Simulation summary

| crystal | space group | case | method | long-wavelength refractive index (IPA) | long-wavelength birefringence in the independent-particle approximation |
|---|---|---|---|---|---|
| TiTaO4 | I4_1md | gap: HSE06, wavelength: 589, thickness: 500 | r2SCAN+U with independent particles and HSE06's gap, at long wavelengths | 2.24 | 0.140 |
| BaCoO2 | P3_121 | gap: HSE06, wavelength: 589, thickness: 500 | r2SCAN+U with independent particles and HSE06's gap, at long wavelengths | 1.97 | 0.001 |
| CdZn2O3 | Imm2 | gap: own, wavelength: 1390, thickness: 500 | r2SCAN+rVV10 with independent particles and r2SCAN+rVV10's gap, at long wavelengths | 2.42 | 0.037 |
| C14H12O3N4 | P2_1 | gap: HSE06, wavelength: 589, thickness: 500 | r2SCAN+D4 with independent particles and HSE06's gap, at long wavelengths | 1.96 | 0.605 |
| InAsSe | Pnma | gap: HSE06, wavelength: 589, thickness: 500 | r2SCAN with independent particles and HSE06's gap, at long wavelengths | 2.96 | 0.141 |
| Ga2GeSe | I-42d | gap: HSE06, wavelength: 589, thickness: 500 | r2SCAN+rVV10 with independent particles and HSE06's gap, at long wavelengths | 3.35 | 0.072 |
| AgRhS2 | P2_1/m | gap: HSE06, wavelength: 589, thickness: 500 | r2SCAN with independent particles and HSE06's gap, at long wavelengths | 3.24 | 0.020 |
| SrZn2N2 | P-3m1 | gap: own, wavelength: 589, thickness: 500 | r2SCAN with independent particles and r2SCANh's gap, at long wavelengths | 2.56 | 0.018 |